Calculated properties

| Compound | Symmetry | Functional | Volume [Å³/atom] |
|---|---|---|---|
| FeCoNi | Imm2 | LDA | 10 |
| Yb2SO | P4/mmm, No. 123 | MACE-MPA-0 (machine-learned potential) | 18 |